Calculated properties

diamond cubic Si (space group Fd-3m), Ni on Si's site, charge +1, spin 1/2, about C3v symmetry, nucleus: Si with 1 Ni at 2.28 Å and 3 Si at 2.36 Å, 2.28 Å from the atom with the most spin
functional: r²SCAN on HSE06 geometries
remark: sensitive to the k-mesh; the isotropic part lacks core polarization
²⁹Si a_iso: -95.2 MHz
anisotropic ²⁹Si hyperfine constant b (A∥ = a + 2b): -25.6 MHz

β-Si3N4 (space group P63/m), O–vacancy defect pair (O_i–V_Si), charge -3, spin 1/2, about Cs symmetry, nucleus: Si with 4 N at 1.72 to 1.74 Å, 4.1 Å from the atom with the most spin, mean of 2 alike
functional: DD-PBE0 on HSE06 geometries
remark: the isotropic part lacks core polarization
²⁹Si a_iso: -1.06 MHz
anisotropic ²⁹Si hyperfine constant b (A∥ = a + 2b): -0.39 MHz

4H-SiC, H–P defect pair (H_i–P_C), 4H polytype, charge +1, spin 1/2, on the hexagonal site of C, about Cs symmetry, nucleus: Si with 3 C at 1.85 Å and 1 P at 2.15 Å, 2.48 Å from the atom with the most spin, mean of 2 alike
functional: hybrid DFT (HSE06)
remark: this charge is never the stable one; the isotropic part lacks core polarization
²⁹Si a_iso: -26.2 MHz
anisotropic ²⁹Si hyperfine constant b (A∥ = a + 2b): -3.08 MHz